Simulation summary

formula; space group; case; functional; result
4H-SiC; P6_3mc; (S_C + V_C) complex, 4H polytype, charge +1, spin 1/2, on the hexagonal site of C and the quasi-cubic site of C, about Cs symmetry, nucleus: C with 4 Si at 1.87 to 2.01 Å, 3.46 Å from the atom with the most spin, mean of 2 alike; DD-PBE0 on HSE06 geometries; "isotropic ¹³C hyperfine coupling constant 34.4 MHz; anisotropic ¹³C HFC A_aniso (A∥ = A_iso + 2A_aniso) 4.61 MHz; ∫(ρ↑ − ρ↓) dV over the atom's Voronoi cell 0.048 electrons"
C; Fd-3m; (Mg_C + Sn_C) complex, charge +1, spin 1/2, about Cs symmetry, nucleus: C with 3 C at 1.49 to 1.61 Å, 1 Mg at 1.87 Å and 1 Sn at 2.31 Å, 3.11 Å from the atom with the most spin, mean of 2 alike; HSE; "isotropic ¹³C hyperfine coupling constant 41.0 MHz; anisotropic ¹³C HFC A_aniso (A∥ = A_iso + 2A_aniso) 17.4 MHz; ∫(ρ↑ − ρ↓) dV over the atom's Voronoi cell 0.140 electrons; l = 0 projected spin population in the atom's PAW sphere 0.009 electrons; net p-electron spin within the atom's projector augmented-wave sphere 0.094 electrons"